Ru4Ta5W (P4/mmm), (110) surface plane, 9.0 Å slab / PET-OMAD-S (machine-learned potential) / surface energy 2.47 J/m^2
CGeSiSn (Pmm2), (010) surface plane, 16.9 Å slab / r2SCAN+D3(BJ) / surface energy 1.32 J/m^2
BaBiLi (P6_3/mmc), (11-20) surface plane, 9.9 Å slab / hybrid DFT (HSE06) / surface energy 0.61 J/m^2
Pd5Sn (C2/m), (100) surface plane, 4.1 Å slab / PET-OMat-S (machine-learned potential) / surface energy 1.44 J/m^2
H6NiSr (R-3m), (11-20) surface plane, 4.7 Å slab / HSEsol+SOC (remark: doubtful: it includes the strain energy of another functional's geometry) / surface energy 0.53 J/m^2
NaOsO3 (Pnma), (100) surface, 10.7 Å film / r2SCAN+rVV10 (remark: doubtful: it includes the strain energy of another functional's geometry) / surface energy 1.48 J/m^2
BBaCuSe3 (C2/m), (100) surface plane, 15.4 Å slab / DFT-PBEsol (remark: doubtful: the cells may differ in a second way, such as a distortion that only some of them made, so their differences needn't come from the stated change) / surface energy 0.36 J/m^2
Ta3Mo (Fm-3m), (110) surface, 9.2 Å film / hybrid DFT (HSE06) (remark: doubtful: it includes the strain energy of another functional's geometry) / surface energy 2.67 J/m^2